First-principles data

Zn₃S₂Se(1 0 0) surface (space group Imm2), 3.8 Å film; HSE06@PBE; theoretical band gap: 3.90 eV